With derived from a calculation of effective masses (r2SCAN on HSE06+D3's structure, without spin-orbit coupling), we obtain for molybdenum sulfide selenide in P-6m2 an electron effective mass averaged in the layer plane from r2SCAN of 0.45 mₑ.
Calculations on GaSeBr in Pca21 with derived from a calculation of effective masses (r2SCAN on HSE06+D3's structure, without spin-orbit coupling) yield an electron effective mass averaged in the layer plane from r2SCAN of 0.36 mₑ.